Computed values

Q: What does PBEsol give for Co substituting for Ca in Ca2Ta2O7 [Fd-3m] (1 in 8)?
A: The length of lattice vector a is 10.38 Å, the average distance from the dopant site to its 2 nearest neighbors is 1.885 Å and the relative change in volume per atom is -0.723 %.

Task: estimate the r2SCAN result for Si substituting for Ge in MgLa2GeO6 [R-3] (1 in 4).
Answer: length of lattice vector a 5.490 Å, c 13.29 Å, average distance from the dopant site to its 6 nearest neighbors 1.809 Å and relative change in volume per atom -1.409 %